formula, symmetry, case, functional, remark, result
1T-TiSe2, P-3m1, "+1.6% biaxial strain in the (0001) plane, other dimensions held", rev-vdW-DF2, -, mean nearest-neighbour distance 2.568 Å; minimum first-shell coordination distance d_min of Se 2.568 Å; maximum distance from Se to its first-shell neighbors 2.568 Å
Mn3Te4, #166, on the lattice of Pt3Te4, rev-vdW-DF2, -, mean nearest-neighbour distance 2.626 Å; average nearest-neighbor distance at the 6-coordinate Mn site 2.608 Å
WMoIr2Co4, #38, +2.4% shear strain between [001] and [100], GGA-PBEsol, -, mean nearest-neighbour distance 2.524 Å; minimum first-shell coordination distance d_min of Ir 2.539 Å; maximum distance from Ir to its first-shell neighbors 2.711 Å
La2ZnNbO6, P4/mmm, on the lattice of La2ZnVO6, GGA-PBEsol, -, mean nearest-neighbour distance 2.063 Å; average nearest-neighbor distance at the 6-coordinate Nb site 1.936 Å
Sr2ZrO4, #55, "+1% biaxial strain in the (010) plane, other dimensions held", GGA-PBE, -, mean nearest-neighbour distance 2.246 Å; minimum first-shell coordination distance d_min of Sr 2.522 Å; maximum distance from Sr to its first-shell neighbors 2.972 Å
VNbO4, #4, "+3% uniaxial strain along [100], other dimensions held", GGA-PBEsol, -, mean nearest-neighbour distance 1.995 Å; minimum first-shell coordination distance d_min of Nb 1.989 Å; maximum distance from Nb to its first-shell neighbors 2.016 Å
SrHfCO, #160, "-2.4% biaxial strain in the (0001) plane, other dimensions held", GGA-PBE, -, mean nearest-neighbour distance 2.332 Å; minimum first-shell coordination distance d_min of Hf 2.195 Å; maximum distance from Hf to its first-shell neighbors 2.391 Å
CdZnS2, #115, "-4.5% biaxial strain in the (001) plane, other dimensions held", GGA-PBE, -, mean nearest-neighbour distance 2.348 Å; minimum first-shell coordination distance d_min of Cd 2.482 Å; maximum distance from Cd to its first-shell neighbors 2.482 Å
CsMnF3, #221, on the lattice of RbMnF3, GGA-PBEsol, -, mean nearest-neighbour distance 2.278 Å; average nearest-neighbor distance at the 12-coordinate Cs site 2.975 Å
W3MoFe8, P3m1, "+2% biaxial strain in the (10-10) plane, other dimensions held", GGA-PBE, doubtful, mean nearest-neighbour distance 2.462 Å; minimum first-shell coordination distance d_min of Fe 2.289 Å; maximum distance from Fe to its first-shell neighbors 2.433 Å
ReMoO6, P4/mmm, on the lattice of CrMoO6, GGA-PBE, -, mean nearest-neighbour distance 1.847 Å; average nearest-neighbor distance at the 6-coordinate Re site 1.846 Å
In2Ga2Al3P7, #119, "-3% uniaxial strain along [001], other dimensions held", GGA-PBEsol, -, mean nearest-neighbour distance 2.370 Å; minimum first-shell coordination distance d_min of P 2.346 Å; maximum distance from P to its first-shell neighbors 2.491 Å
CuZnAs, #216, "+2% biaxial strain in the (001) plane, other dimensions held", GGA-PBEsol, -, mean nearest-neighbour distance 2.551 Å; minimum first-shell coordination distance d_min of As 2.551 Å; maximum distance from As to its first-shell neighbors 2.551 Å
NaVS2, R-3m, on the lattice of NaVSe2, GGA-PBEsol, -, mean nearest-neighbour distance 2.627 Å; average nearest-neighbor distance at the 3-coordinate S site 2.497 Å
Cs5Sr2As3, #139, "+1.5% biaxial strain in the (100) plane, other dimensions held", GGA-PBE, -, mean nearest-neighbour distance 3.617 Å; minimum first-shell coordination distance d_min of Cs 3.803 Å; maximum distance from Cs to its first-shell neighbors 4.064 Å
NbSSe, R3m, on the lattice of MoSSe, PBE+D3(BJ), -, mean nearest-neighbour distance 2.478 Å; average nearest-neighbor distance at the 6-coordinate Nb site 2.501 Å
MoSSe, #156, "+3% biaxial strain in the (0001) plane, other dimensions held", PBE+D3(BJ), -, mean nearest-neighbour distance 2.476 Å; minimum first-shell coordination distance d_min of Se 2.533 Å; maximum distance from Se to its first-shell neighbors 2.541 Å
TaNbS8, #89, +1.2% shear strain between [100] and [001], r²SCAN, -, mean nearest-neighbour distance 2.244 Å; minimum first-shell coordination distance d_min of Nb 2.561 Å; maximum distance from Nb to its first-shell neighbors 2.577 Å
LaBiGa2O6, #121, on the lattice of LaBiAl2O6, GGA-PBE, -, mean nearest-neighbour distance 2.033 Å; average nearest-neighbor distance at the 6-coordinate Ga site 1.939 Å
YSc2In2N5, #166, "+2% uniaxial strain along [1-100], other dimensions held", GGA-PBEsol, -, mean nearest-neighbour distance 2.308 Å; minimum first-shell coordination distance d_min of Y 2.356 Å; maximum distance from Y to its first-shell neighbors 2.366 Å
Cr2WMoN4, #156, "+2.4% biaxial strain in the (0001) plane, other dimensions held", GGA-PBE, -, mean nearest-neighbour distance 2.116 Å; minimum first-shell coordination distance d_min of N 2.068 Å; maximum distance from N to its first-shell neighbors 2.233 Å
MgZnS2, R-3m, on the lattice of MgZnSe2, GGA-PBE, -, mean nearest-neighbour distance 2.709 Å; average nearest-neighbor distance at the 6-coordinate S site 2.722 Å
GeO, -, 2D slab, GGA-PBE, -, mean nearest-neighbour distance 1.968 Å; separation of the outermost nuclei along the surface normal 2.243 Å; cell parameter a 3.006 Å; unit-cell parameter b 4.641 Å; average nearest-neighbor distance at the 3-coordinate O site 1.968 Å
MoSe2, -, 2D slab, r²SCAN, -, mean nearest-neighbour distance 2.550 Å; separation of the outermost nuclei along the surface normal 3.384 Å; cell parameter a 3.303 Å; average nearest-neighbor distance at the 6-coordinate Mo site 2.550 Å